initially bare W(110), then modified (added O: 7.1 per nm²), recoil ejection of W from the surface, kick along the outward normal to the W atom, which has 10 W-W and 2 W-O bonds to the surface and lies 1.15 Å below the highest atom, 0.85 nm² cell at 0 K, one trajectory after a recoil of 14.09 eV by r2SCAN molecular dynamics → net upward shift of the tungsten atom 140.06 fs into the trajectory 3.53 angstrom, net upward shift of the tungsten atom 182.01 fs into the trajectory 4.02 angstrom, net upward shift of the tungsten atom 232.31 fs into the trajectory 4.52 angstrom, net upward shift of the tungsten atom 286.3 fs into the trajectory 5.01 angstrom